First-principles data

Formula  Symmetry  System  Functional  Remark  Result
fluorine incorporated in place of oxygen in an amorphous In-Zn-O network (In-to-Zn ratio of 1 to 1)  -  charge -1, as a fluoride ion, with two electrons trapped near it, with F bonded to In at 2.07 Å, In at 2.22 Å  r2SCAN  a learned potential made the glass; in a larger cell the conduction band may take its electrons  highest harmonic wavenumber of the defect's atoms, with the host held 434 cm-1; Bader charge of that F -0.80 e
gas-phase reaction cyclo[C(CH3)CH2CH2CH2CH] → cyclo[C(CH3)CHCH2CHCH] + H2  -  -  optB88-vdW//PBE0-D3(BJ)  the same calculation in ωB97M-V missed its lab check on main-group barriers  activation enthalpy at 298 K (one step) 214.5 kJ/mol
D019 Ni$_3$Sn  -  single-crystalline, specularity parameter p = 0, average over crystal orientations  PBEsol + a Boltzmann size-effect model  not checked against measurements; its bulk resistivity comes from a calculation that missed its lab check  square-wire resistivity at 295 K (5 nm wide) 46.0 μΩ cm; square-wire resistivity at 295 K (10 nm wide) 29.5 μΩ cm; square-wire resistivity at 295 K (20 nm wide) 21.0 μΩ cm; square-wire resistivity at 295 K (50 nm wide) 16.0 μΩ cm
P solute atom at the Σ3 (111) symmetric tilt grain boundary about [1$\bar{1}$0] in fcc Ir  -  one segregated atom for every 0.77 nm² of boundary  r2SCAN  only its sign was checked against measurements  Rice-Wang change in the work of separation per solute atom (negative if embrittling) (solute at its most stable site on either fracture surface) -3.39 eV; change in the work of separation per area (solute at its most stable site on either fracture surface) -0.71 J/m²
Ru  Fm-3m  Mo on Ru's site at the intrinsic stacking fault on (111), relative to its site in the bulk  RPBE on rescaled r2SCAN geometries (VASP)  not checked against measurements  site energy (1.1 Å from the fault's middle, in hexagonal stacking) -0.016 eV; site energy (3.2 Å from the fault's middle, in cubic stacking) 0.003 eV; site energy (5.4 Å from the fault's middle, in cubic stacking) -0.012 eV
gaseous RhCp(CO)(N2)  -  name: carbonyl(cyclopentadienyl)(dinitrogen)rhodium  ωB97M-V without VV10//ωB97X-D3(BJ)  -  dipole moment 1.91 D
gaseous Hf(NMe2)3(OiPr)  -  name: tris(dimethylamido)(isopropoxo)hafnium  PBE0-D3(BJ)//ωB97X-D3(BJ)  not checked against measurements  vertical ionization energy 7.28 eV; adiabatic ionization energy 6.76 eV
4H-SiC(0001) with all other sites capped by H  -  reaction H(g) + NH2* → NH* + H2(g) (abstraction by a radical) at a surface Si atom, H bonded to a neighbouring Si, A = 0.98 nm² per cell  ωB97M-V//r2SCAN+rVV10  not checked against measurements  reaction energy (from the separated reactants to the separated products) 0.47 eV
short-circuited TaC(111)/GaN(0001)/TaC(111) capacitor with a wurtzite film and C-terminated electrodes  -  B1-phase TaC strained in plane to the film's lattice parameters, 8 cation layers in the film, monodomain  HSE06 band edges on the r2SCAN+rVV10 line-up  this method missed its lab check; an interface reacted; in GaN, electron barriers came out too high and hole barriers too low  electron barrier (interface that the polarization points away from) 1.06 eV; electron barrier (interface that the polarization points toward) 1.95 eV; hole barrier (interface that the polarization points away from) 2.19 eV; hole barrier (interface that the polarization points toward) 1.29 eV
*CHCHCHCHCHCHCHCH + *O → *CHCHCHCHCHCHCCH + *OH on Cu(111)  -  -  rev-vdW-DF2  this method missed its lab check  activation barrier from the separately adsorbed reactants 1.17 eV
SiMe2(NMe2)2 adsorbed on bare α-quartz SiO2(0001), closed by siloxane bridges  -  coverage 0.70 per nm², intact  r2SCAN+rVV10  -  deformation energy of the surface 0.01 eV; deformation energy of the adsorbate 0.07 eV; interaction energy of the deformed adsorbate and surface -0.58 eV; nonlocal dispersion term of the adsorption energy -0.41 eV
H-covered Si(100)-p(2×1) with all dimers doubly occupied (one H per dimer Si)  -  surface Si atom (bonded to H and 2 Si, and to C of the adsorbate; 0.1 Å above the adsorbate-free surface's top heavy atom; one of 2 alike) beside reacted CO (inserted into a surface Si-Si bond), surface coverage 0.85 nm⁻²  r2SCAN+rVV10  other products may be lower  bond length Si-H 1.49 Å; bond length Si-Si 2.35 Å; bond length Si-C (to the adsorbate) 1.96 Å
monoclinic IGZO  P2/m  chromium on the gallium site ($\mathrm{Cr_{Ga}}$), Ga and Zn ordered in rows, charge +2, spin 1/2, about Cs symmetry, nucleus: In with 6 O at 2.13 to 2.27 Å, 3.61 Å from the atom with the most spin, mean of 2 alike  DD-PBE0 on HSE06 geometries  the sign means little, as η is near 1  quadrupole coupling eQVzz/h of ¹¹⁵In 159 MHz
initially bare Mo(100), after adsorbing 10.1 N per nm²  -  0.79 nm² cell  r2SCAN+rVV10  a rebuilt layer, which a real surface needn't reach; r2SCAN+rVV10's magnetism here may be an artefact; this method missed its lab check on level shifts  work function 3.66 eV; change in work function from the unmodified surface -0.49 eV
wurtzite AlN  P63mc  vacancy of Al next to a vacancy of N, charge +1, spin 1/2, about C1 symmetry, nucleus: N with 3 Al at 1.86 to 1.88 Å, with the most spin  HSE06  -  principal ¹⁴N hyperfine value (smallest in size) -6.40 MHz; principal ¹⁴N hyperfine value (middle in size) -6.52 MHz; principal ¹⁴N hyperfine value (largest in size) 104 MHz; core-polarization part of the isotropic ¹⁴N hyperfine coupling -36.5 MHz
gas-phase electron-impact dissociative ionization e + Mo(CO)3(PF3) → Mo(CO)3⁺ + PF3 + 2e  -  -  ωB97M-V//ωB97X-D3(BJ)  not checked against measurements; far from the other functionals  thermochemical threshold energy at 0 K 9.12 eV